Computed values

## aluminum selenide (Al2Se3) (Pna21)
TPSSh results
calculated band gap: 1.87 eV
observed: Al2Se3 (α): band gap = 3.1 eV

## Al4CuIr2 (R-3m), +1% biaxial strain in the (0001) plane
DFT-r2SCAN results
calculated band gap: 0.00 eV